{"formula": "BaPbSe2", "sg": "No. 123", "xc": "WC", "volume [A^3/atom]": 32.2}